DFT results

Formula & System & Theory & Remark & Result \\
\hline
clean W(110) & surface W atom (bonded to 10 W, and to Hf of the adsorbate; 0.1 Å below the adsorbate-free surface's top heavy atom) beside intact adsorbed HfF4, coverage 0.88 per nm² & r²SCAN ΔSCF on r²SCAN+rVV10 geometries & its lab check passed, but had no case like this & core-level W 4f7/2 binding energy (from the Fermi level, calibrated to one measured line) 30.73 eV; core-level W 4f7/2 binding-energy shift (relative to the substrate's own line) -0.66 eV; initial-state part of the W 4f7/2 shift (relative to the substrate's own line) -0.58 eV; final-state (screening) part of the W 4f7/2 shift (relative to the substrate's own line) -0.08 eV \\
metal-insulator-metal stack (amorphous HfO$_2$, W(110) electrodes, O excess of 6.2 atoms/nm²) & W atom (bonded to 1 O at 2.10 Å and 9 W at 2.57 to 3.15 Å; in the electrode's outer plane) in a stack & PBEsol ΔSCF on r²SCAN geometries & atoms' shifts narrowly missed their lab check; one small model of the interface; the stack has a lower, rebuilt form & core-level W 4f7/2 binding energy (from the Fermi level, calibrated to one measured line) 30.87 eV; core-level W 4f binding-energy shift (relative to the mean line inside the electrode) -0.26 eV; initial-state part of the W 4f shift (relative to the mean line inside the electrode) -0.20 eV; final-state (screening) part of the W 4f shift (relative to the mean line inside the electrode) -0.06 eV \\
metal-insulator-metal stack (amorphous SiO$_2$, W(110) electrodes, O excess of 1.8 atoms/nm²) & W atom (bonded to 2 Si at 2.48 to 2.52 Å and 10 W at 2.67 to 3.15 Å; in the electrode's outer plane) in a stack & PBEsol ΔSCF on r²SCAN geometries & atoms' shifts narrowly missed their lab check; one small model of the interface; the stack has a lower, rebuilt form & core-level W 4f7/2 binding energy (from the Fermi level, calibrated to one measured line) 30.62 eV; core-level W 4f binding-energy shift (relative to the mean line inside the electrode) -0.53 eV; initial-state part of the W 4f shift (relative to the mean line inside the electrode) -0.53 eV; final-state (screening) part of the W 4f shift (relative to the mean line inside the electrode) 0.00 eV \\
(0001) face of beta-Si$_3$N$_4$ bearing 6.0 NH$_2$ and 6.0 NH species per square nanometre & W atom (in Cl4W; bonded to 4 Cl, and to N of the surface) of the adsorbed product of the step N-H* + WCl5 → N-WCl4* + HCl, coverage 0.67 per nm² & HSE06 ΔSCF on r²SCAN+rVV10 geometries & its lab check passed, but had no case like this; its calibration, in a metal, may not carry over; the product may have lower forms; about the mean of a spin-split line; less sure for a transition metal in a compound & core-level W 4f7/2 binding energy (from the vacuum level of the adsorbate-free surface, calibrated to one measured line) 37.83 eV \\
orthorhombic Hf0.5Zr0.5O2 between W(001) electrodes with 6.0 more O per nm² & W atom (bonded to 1 H at 2.02 Å, 1 O at 2.05 Å and 8 W at 2.62 to 3.43 Å; bonded to the added H; in the electrode's outer plane that the polarization points towards) at H on O's site (1.1 Å outside the electrode's outer plane that the polarization points towards) in a stack & LAK ΔSCF on r²SCAN geometries & atoms' shifts narrowly missed their lab check; one small model of the interface; the stack has a lower, rebuilt form; includes a wider rearrangement of the stack & core-level W 4f7/2 binding energy (from the Fermi level, calibrated to one measured line) 31.22 eV; core-level W 4f binding-energy shift (relative to the mean line inside the electrode without the defect) 0.19 eV \\
clean Ru(0001) & W atom (in Cl3W; bonded to 3 Cl, and to 4 Ru of the surface) of the adsorbed product of the step WCl4* → WCl3* + Cl* (earlier: WCl5 dissociates at its bond to Cl), coverage 0.99 per nm² & PBEsol ΔSCF on r²SCAN+rVV10 geometries & its lab check passed, but had no case like this; its calibration, in a metal, may not carry over; the product may have lower forms; less sure for a transition metal in a compound & core-level W 4f7/2 binding energy (from the Fermi level, calibrated to one measured line) 31.94 eV \\
(101) face of alpha-cristobalite SiO$_2$ carrying 4.9 hydroxyls per square nanometre as single silanols & W atom (bonded to O and 4 F, and to O of the surface) of intact adsorbed WOF4, coverage 0.61 per nm² & PBEsol ΔSCF on r²SCAN+rVV10 geometries & its lab check passed, but had no case like this; its calibration, in a metal, may not carry over; less sure, as electrons probably drifted into a level that the hole pulls down; functionals disagree widely; less sure for a transition metal in a compound & core-level W 4f7/2 binding energy (from the vacuum level of the adsorbate-free surface, calibrated to one measured line) 42.86 eV \\
clean CoSi$_2$(111) surface with Si–Co–Si trilayer termination & W atom (in C5O5W; bonded to 5 C, and to 2 Si and Co of the surface) of reacted W(CO)6 (split into C5O5W (on Co and Si) and CO (on Co)), coverage 0.91 per nm² & RPBE ΔSCF on r²SCAN+rVV10 geometries & its lab check passed, but had no case like this; its calibration, in a metal, may not carry over; other products may be lower; less sure for a transition metal in a compound & core-level W 4f7/2 binding energy (from the Fermi level, calibrated to one measured line) 31.41 eV \\